We ran PBEsol on cluster of 4 W atoms on Pt(111) (lowest form found, unreacted with the surface) (remark: the same calculation in r2SCAN+rVV10 missed its lab check) and found that its island binding energy per atom with respect to well-separated adatoms (> 0 if bound) is 0.52 eV, its reaction energy for cluster(N) → cluster(N−1) + isolated adatom, all adsorbed is 0.86 eV, its formation energy per atom with respect to bulk metal is 1.56 eV, its Eb/n relative to isolated gas-phase atoms (positive = bound) is 7.58 eV and its binding energy relative to separate adsorbed clusters of 2 and 2 atoms (positive if bound) is 2.27 eV.

We ran r2SCAN on an O atom (bonded to 2 In and 2 Ga; 3.60 Å from the defect) at interstitial H (charge +1; as a hydroxyl; nearest metals In at 2.4 Å, In at 2.6 Å, In at 2.7 Å, Zn at 2.7 Å and In at 3.1 Å) in amorphous In-Ga-Zn oxide (In:Ga:Zn = 4:1:1) (remark: not checked against measurements; a learned potential made the glass; without the cell's charged background, about 0.2 eV higher per unit of positive charge; with the core hole its sign may differ) and found that its O 1s binding energy shift in the initial-state approximation, relative to the O mean in the pristine film is 0.45 eV and its initial-state O 1s core-level binding energy shift relative to the same atom in the defect-free structure is 0.02 eV.

We ran scalar-relativistic PBE0 on a pair of neutral Ru and Cs atoms in vacuum (lowest electronic state found, relative to the separate atoms) (remark: not checked against measurements) and found that its interatomic potential energy U(r) at r = 0.8 Å is 667.1 eV, its interatomic potential energy U(r) at r = 0.9 Å is 424.3 eV, its interatomic potential energy U(r) at r = 1 Å is 272.7 eV, its interatomic potential energy U(r) at r = 1.1 Å is 174.3 eV, its interatomic potential energy U(r) at r = 1.2 Å is 112.1 eV and its interatomic potential energy U(r) at r = 1.3 Å is 72.40 eV.

We ran RPBE//rev-vdW-DF2 on the reaction CH3CH(CH2)OH* → CH3C(CH2)OH* + H* on Rh(111) (remark: not checked against measurements) and found that its ΔE of reaction with adsorbates at infinite separation is -0.05 eV.

We ran LAK on r²SCAN geometries on an In atom (bonded to 5 O; to 6 O without the defect; 3.63 Å from the defect) at interstitial H (charge -1; as a hydroxyl; nearest metals Zn at 2.2 Å, In at 2.4 Å, In at 2.6 Å, In at 2.7 Å and Ga at 3.0 Å) in In-Ga-Zn oxide (amorphous, 3:1:2 metal atomic ratio) (remark: such values missed their lab check, which had only other elements; a learned potential made the glass; metals trap two of the electrons, and in HSE06 such forms are almost never as stable as charge +1) and found that its ¹¹⁵In C_Q is -188 MHz.

When the conversion of aqueous [Zn(H₂O)₆]²⁺ to [Zn(C₂H₃N₄)(H₂O)₅]⁺ by uptake of C₂H₃N₄⁻ and loss of H₂O (ligand, in any protonation state: 3-amino-1,2,4-triazole) is calculated with ωB97M-V/SMD//B3LYP-D4 with no outer waters (remark: this method missed its lab check; the method's mean absolute error on like measurements is 8.1 log units), the base-10 logarithm of the binding constant K at 25 °C is 8.7 and the standard Gibbs free energy change for the reaction at 25 °C is -49.4 kJ mol⁻¹.

We ran PBEsol + a wind-force scattering model on the migration of a substitutional Cr impurity atom into a neighboring V_Mo in molybdenum in Im3̄m (2.73 Å jump with fractional vector 0.5, 0.5, 0.5) (remark: the same calculation in r2SCAN missed its lab check; rough, as the atom's moment jumps along the path; the functionals differ widely; its sign is often wrong in transition metals) and found that its electron-wind parameter K = ρZ_wind for I ∥ jump vector, counted negative when the wind drives the atom along the electron flow is -60 μΩ-cm.

We ran r²SCAN molecular dynamics on the recoil ejection of NH from the surface of β-Si₃N₄(0001) with NH₂ and NH coverages of 6.0 and 6.0 nm⁻² (kick along the outward normal to the group NH as a whole, which has 2 N-Si bonds to the surface and whose N lies 2.35 Å below the highest atom, 1.50 nm² cell at 0 K, one trajectory after a recoil of 11.26 eV) and found that its force on NH at 4.62 fs (positive back toward the surface) is 6.39 eV/Å, its force on NH at 10.01 fs (positive back toward the surface) is 6.33 eV/Å, its force on NH at 16.68 fs (positive back toward the surface) is 3.47 eV/Å, its force on NH at 25.04 fs (positive back toward the surface) is 1.29 eV/Å, its force on NH at 35.51 fs (positive back toward the surface) is 1.53 eV/Å and its force on NH at 50.56 fs (positive back toward the surface) is 1.08 eV/Å.

We ran r2SCAN on an O atom (bonded to 1 In, 1 Ga and 1 Zn; 3.74 Å from the defect) at interstitial H (charge +1; as a hydroxyl; nearest metals Zn at 2.6 Å, In at 2.6 Å, In at 2.7 Å, Zn at 2.9 Å and Zn at 3.1 Å) in low-density a-InGaZnO₄ (ρ = 5.24 g/cm³) (remark: not checked against measurements; a learned potential made the glass; without the cell's charged background, about 0.2 eV higher per unit of positive charge; with the core hole its sign may differ) and found that its O 1s binding energy shift in the initial-state approximation, relative to the O mean in the pristine film is -0.35 eV and its initial-state O 1s core-level binding energy shift relative to the same atom in the defect-free structure is 0.26 eV.

When the gas-phase reaction SeH(OiPr) → SeH(OH) + propene is calculated with transition-state theory on r²SCAN-D4//PBE0-D3(BJ) (remark: not checked against measurements), the log10 of the first-order rate coefficient at the high-pressure limit, in s⁻¹, at 200 °C is -8.8, the log10 of the first-order rate coefficient at the high-pressure limit, in s⁻¹, at 300 °C is -4.8 and the log10 of the first-order rate coefficient at the high-pressure limit, in s⁻¹, at 400 °C is -2.0.

When Hf on Al's site next to a vacancy of Al in wurtzite AlN in P63mc (in its lowest form at each charge) is calculated with HSE06 (remark: not checked against measurements), the lowest principal value of the force dipole tensor at defect charge q = -1, Fermi level at the top of the valence band (positive when it dilates the crystal) is -4.3 eV, the elastic dipole tensor, middle principal component, q = -1, EF at VBM, positive if the defect expands the lattice is 22.5 eV and the largest principal elastic dipole component, q = -1, Fermi level referenced to and set at the VBM (positive sign for lattice dilation) is 23.9 eV.

When a free-standing (011) film of 8 cation layers cut from monoclinic (P21/c) ZrO2 (with 5 H2O taken up on each face per 38 Å² cell) is calculated with r²SCAN+rVV10 (remark: not checked against measurements), the average bond length in cation layer 1 from the surface (averaged over both surfaces) is 2.146 angstrom, the average bond length in cation layer 2 from the surface (averaged over both surfaces) is 2.137 angstrom, the average bond length in cation layer 3 from the surface (averaged over both surfaces) is 2.140 angstrom and the average bond length in cation layer 4 from the surface (averaged over both surfaces) is 2.137 angstrom.

We ran DD-RSH-CAM on a sodium interstitial defect in α-diarsenic tritelluride (remark: this charge state isn't settled) and found that its shortest Na–Te separation, defect charge +1 is 2.98 angstrom and its shortest Na–As separation, defect charge -1 is 2.76 angstrom.

We ran PBEsol on rutile TiO₂ with 1 Ba_Ti and 1 V_O per 8-f.u. cell (lowest arrangement found, stress-free, space group Cm, the ideal rutile cell's axes a ≤ b) (remark: the same calculation in r2SCAN+rVV10 missed its lab check; the rutile cell is partly reconstructed; undoped rutile TiO2 comes out much too soft) and found that its soft phonon frequency for polarization along a is 232 1/cm, its soft-mode frequency ωs in the b direction is 232 1/cm, its soft-mode frequency along the c axis is 206 1/cm, its relative contribution of the soft mode to the lattice dielectric constant along a is 0.17, its fraction of the b-axis ionic permittivity due to the soft mode is 0.17 and its proportion of the ionic dielectric response along c arising from the soft phonon is 0.21.

When the gas-phase dissociative ionization e⁻ + SiF4(thf) → SiF3(thf) + F⁺ + 2 e⁻ (thf: tetrahydrofuran) is calculated with r²SCAN-D4//ωB97X-D3(BJ) (remark: not checked against measurements), the 0 K thermochemical limit for the reaction is 24.22 eV.

When the gas-phase dissociative electron attachment e⁻ + SiCl3(OtBu) → SiCl2(OtBu) + Cl⁻ is calculated with B2GP-PLYP-D3(BJ)//ωB97X-D3(BJ) (remark: not checked against measurements), the 0 K thermochemical limit for the reaction is 1.22 eV.

We ran ωB97X-D3(BJ) on gaseous Ti(NCO)(OMe)3⁺ (doublet, cation of: (isocyanato)trimethoxotitanium) and found that its minimum spin population on one MeO ligand (Hirshfeld) is 0.02 and its max Hirshfeld ρ_spin(OMe) over individual ligands is 0.96.

When H_O (one H on an O site) in amorphous In-Ga-Zn oxide with In:Ga:Zn = 3:1:1 (Fermi level at the conduction band minimum, against ½O2 and ½H2) is calculated with DD-PBE0 (remark: a learned potential made the glass; not checked against measurements), the site-to-site standard deviation of the formation energy in charge state +1 is 0.44 eV.

When the ligand transfer F* + BCl3 → Cl* + BFCl2, which hands Cl to the added Al atom (originally bonded to 5 F; already with 2 Cl in place of as many F) on defective α-AlF₃(011̄2) surface with one AlF₃ added as an ad-unit (1.92 nm² cell) is calculated with HSE06-D3(BJ)//r²SCAN+rVV10 (remark: not checked against measurements), the initial-state adsorption energy E_ads (negative values indicate binding) is -1.03 eV.

When the surface dissociation step NH₂NH* + * → NHNH* + H* on N/Ti-terminated TiN(100) is calculated with harmonic transition-state theory on rev-vdW-DF2 (remark: this method missed its lab check on barriers), the decadic logarithm of the forward rate coefficient in s⁻¹ at 200 °C is 2.6, the decadic logarithm of the forward rate coefficient in s⁻¹ at 300 °C is 4.4, the decadic logarithm of the forward rate coefficient in s⁻¹ at 400 °C is 5.6 and the log10 of the reverse rate coefficient in s⁻¹ per surface site at 300 °C, for unit coverages of the reacting species is 7.6.

When the band of the O-H stretch of hydrogen-bonded OH bonded to two Al (the 3rd highest in wavenumber of 3 such; one mode per cell) at the reacting site after the step O-H* + SiMe3Cl → O-SiMe3* + HCl on hydroxylated α-Al₂O₃(0001) (15.3 bridging OH/nm²) (1.4 nm² cell) is calculated with rev-vdW-DF2 (remark: the product may have lower forms), the mean bond distance of the stretching bonds is 0.975 angstrom.

We ran rev-vdW-DF2 on the dissociation of SiBrN(CH₃)₂* into SiN(CH₃)₂* and Br* on Si-terminated hexagonal MoSi₂(101̄1) and found that its breaking Si-Br bond distance at the TS is 2.48 angstrom, its magnitude of the TS imaginary frequency with the slab atoms held fixed is 20 1/cm, its q_Bader(ads) at the TS is -0.25 e and its zero-point energy correction to the forward activation energy is -0.03 eV.

We ran PBEsol on polar orthorhombic (Pca21) ZrO2 with Zn on 3.12% of the cation sites and Mo on 3.12% of the cation sites (stress-free, one quasi-random Zr30ZnMoO64 cell, single domain, axis 1 the long one and 3 along the polarization as counted from fluorite) (remark: not checked against measurements) and found that its 33 component of the piezoelectric strain tensor d is -2.5 pm/V, its 31 component of the piezoelectric strain tensor d is -5.3 pm/V, its 32 component of the piezoelectric strain tensor d is -3.3 pm/V, its 15 component of the piezoelectric strain tensor d is -4.2 pm/V, its 24 component of the piezoelectric strain tensor d is 10.1 pm/V and its d33,f piezo coefficient of a clamped thin film (c-axis direction) is -5.09 pm/V.

We ran ωB97X-D3(BJ) on gaseous Ru(PhEt)(cod) (name: (1,5-cyclooctadiene)(ethylbenzene)ruthenium) and found that its zero point energy (ZPE) is 9.394 eV.

When the gas-phase dissociation AsO2(OH) → AsO(OH) + O is calculated with r²SCAN-D4//ωB97X-D3(BJ) (remark: not checked against measurements), the bond dissociation energy (BDE) at 0 K is 3.00 eV.

We ran ωB97X-D3(BJ) on the Ni(CH₂CHCH₂)₂ + SiH₄ → Ni(CH₂CHCH₂)(SiH₃) + CH₃CHCH₂ silylation transition state in the gas phase (singlet path) and found that its length of the breaking Ni–C bond is 2.00 angstrom, its Mayer bond order of the breaking Ni–C bond is 1.52, its length of the breaking H–Si bond is 2.30 angstrom, its Mayer bond order of the breaking H–Si bond is 0.15, its Ni-Si distance (forming bond) is 2.21 angstrom and its Mayer bond order of the forming Ni-Si bond is 0.71.

We ran r2SCAN on interstitial F at the Al₃Sc(111)/Ti(0001) coincidence interface (most stable interstitial site, one solute atom per 0.87 nm², matched at 1:4 surface cells, rotated by 0°, Ti strained by -1.6% and -1.6%) (remark: not checked against measurements; an idealized interface, with no sites tried inside the Ti) and found that its segregation energy referenced to an interstitial site in bulk Al₃Sc (negative values favor segregation) is -1.46 eV.

When the gas-phase reaction HfCl3(OtBu) → HfCl3 + OtBu is calculated with r²SCAN-D4//PBE0-D3(BJ) (remark: not checked against measurements), the DH_298 (bond dissociation enthalpy) is 506.8 kJ mol⁻¹.

We ran r2SCAN on a Ga atom (bonded to 4 O; to 6 O without the defect; 3.73 Å from the defect) at an O vacancy (charge +2; the missing O was bonded to 4 In; nearest metals In at 2.1 Å, In at 2.2 Å, In at 2.6 Å, In at 2.9 Å and In at 3.5 Å) in In-Ga-Zn oxide (amorphous, 2:1:1 metal atomic ratio) (remark: such values missed their lab check; a learned potential made the glass) and found that its gallium-71 quadrupolar coupling C_Q is 14.7 MHz and its quadrupolar asymmetry is 0.53.

We ran PBEsol on ferroelectric Pca21-phase HfO₂ with uncompensated V_O (1.56% of O sites) ((111) film at -2% biaxial strain, Hf32O63 cell, single domain, axis 1 the long one and 3 along the polarization as counted from fluorite) (remark: not checked against measurements) and found that its C11 is 435 GPa, its C22 is 407 GPa, its C33 is 376 GPa, its C23 is 139 GPa, its C13 is 141 GPa and its C12 is 185 GPa.

We ran r²SCAN with spin–orbit coupling + Boltzmann transport with a constant mean free path on Hf₄CuP in P4/mcc (r2SCAN structure) (remark: the same calculation in r2SCAN missed its lab check) and found that its apparent carrier concentration from the magnitude of the mean Hall coefficient at 295 K is 2.30 ×10²² cm⁻³ and its 295 K Hall mobility per nm of MFP is 1.50 cm² V⁻¹ s⁻¹.

When AlI₂* + CuCl* -> AlClI₂* + Cu* on Al-terminated θ-CuAl₂ (001) is calculated with harmonic transition-state theory on RPBE//rev-vdW-DF2 (remark: the surface itself rearranges), the log10 of the reverse rate coefficient in s⁻¹ per surface site at 300 °C, for unit coverages of the reacting species is 10.8.